Simulation summary

Formula & Space group & Method & Result \\
\hline
Cu2HgGeSeS3 & Cm & HSE06 & calculated lowest direct bandgap 0.94 eV; calculated E$_{g}$ (with SOC) 0.94 eV; calculated spin-orbit-corrected direct band-gap energy 0.94 eV \\
tetragonal Zr$_{2}$TiPt$_{9}$ & P4/mmm & r2SCAN & R(450 nm) 61 %; R(550 nm) 60 %; R(633 nm) 59 %; R(650 nm) 59 % \\
orthorhombic VWMo$_{6}$ & Cmmm & r2SCAN & elastic constant C$_{11}$ 485 GPa; elastic constant C$_{12}$ 165 GPa; elastic constant C$_{13}$ 163 GPa; elastic constant C$_{22}$ 427 GPa; elastic constant C$_{23}$ 221 GPa; elastic constant C$_{33}$ 424 GPa \\
tetragonal LaTiRh$_{2}$Al & I-4m2 & r2SCAN & calculated band-gap energy 0.00 eV \\
tetragonal CeSbTe & P4/nmm & r²SCAN+rVV10 & d ln M/d ln V 0.84; inverse volume compressibility 58.2 GPa \\
orthorhombic La$_{4}$PtSn$_{3}$ & Pmm2 & r2SCAN & density of states at the Fermi level with spin-orbit coupling 0.65 per eV per atom \\
cubic ScCoNiSn & F-43m & r²SCAN with spin–orbit coupling & Sc orbital moment for magnetization along the a axis -0.004 μ_B; Co orbital moment for magnetization along the a axis 0.054 μ_B; Ni orbital moment for magnetization along the a axis 0.030 μ_B \\
Sc5Pt4Si6 & Immm & r2SCAN & average QTAIM charge of Sc 1.59 e; average QTAIM charge of Pt -1.70 e; average QTAIM charge of Si -0.19 e \\
Y3In & I4/mmm & r2SCAN & interband imaginary permittivity ε″ at 3 eV 8.2; interband imaginary permittivity ε″ at 5 eV 7.7 \\
monoclinic Y$_{6}$PN$_{2}$S$_{3}$ & C2/m & r2SCAN & volume-normalised absorption cross-section of a small spherical particle in water over 400–700 nm 20 μm²/μm³; volume-normalised absorption cross-section of a small spherical particle in water over 700–1350 nm 18 μm²/μm³ \\
monoclinic ordered Ba$_{0.75}$Ca$_{0.25}$ & P2/m & r2SCAN & net magnetization 0.00 μB per atom \\
orthorhombic CaVO$_{3}$ & - & HSE06 & calculated band-gap energy 1.72 eV \\